Relaxed structures from a DFT study of the gas-phase protolysis Al(CH3)2Cl + CH3CH2OH → Al(CH3CH2O)(CH3)2 + HCl

They can include metastable forms and fragments. Learned potentials proposed many of the starting structures.

The reactants' complex (1 Al, 4 C, 1 Cl, 12 H and 1 O atoms, singlet), relaxed in ωB97X-D3(BJ):
19
pbc="F F F"
Al 0.445 -0.488 1.043
C 0.577 -2.438 0.94
H 1.418 -2.775 0.308
H 0.743 -2.867 1.943
H -0.345 -2.908 0.555
C 1.969 0.685 1.38
H 1.739 1.747 1.184
H 2.846 0.416 0.767
H 2.281 0.625 2.437
Cl -1.382 0.22 1.963
C -2.007 1.073 -1.549
H -2.541 0.785 -0.633
H -2.381 2.054 -1.881
H -2.231 0.346 -2.348
C -0.518 1.161 -1.29
H 0.046 1.46 -2.187
H -0.29 1.866 -0.479
O 0.024 -0.114 -0.843
H -0.392 -0.848 -1.312
